Computed values

compound, case, functional, remark, NQCC C_Q for ¹⁷O [MHz]
a-InGaZnO4 (cooling rate 270 K/ps), "O atom (bonded to 2 In and 2 Zn; 3.59 Å from the defect) at an O vacancy holding two H (charge 0; as two H on metals; the missing O was bonded to 1 In, 1 Ga and 2 Zn; nearest metals Ga at 1.8 Å, Zn at 2.0 Å, In at 2.2 Å, Zn at 2.3 Å and In at 3.6 Å)", HSE06 on r²SCAN geometries, such values missed their lab check; a learned potential made the glass, 3.35
"In-Ga-Zn oxide (amorphous, 10:1:1 metal atomic ratio)", "O atom (bonded to 2 In and 1 Ga; 1.75 Å from the defect) at interstitial H (charge +1; as a hydroxyl; nearest metals Ga at 2.4 Å, In at 2.6 Å, In at 2.9 Å, In at 3.1 Å and In at 3.3 Å)", HSE06 on r²SCAN geometries, "such values missed their lab check; a learned potential made the glass; includes a lasting rearrangement of the glass; the sign means little, as η is near 1", -3.19